First-principles data

## PbZnSeTe [R3m]
DFT (LDA) results
remark: doubtful: it includes the strain energy of another functional's geometry
ΔEf: -0.18 eV per atom

## LiLu4AlTe8 [F-43m]
revTPSS results
remark: doubtful: it includes the strain energy of another functional's geometry
ΔEf: -1.15 eV per atom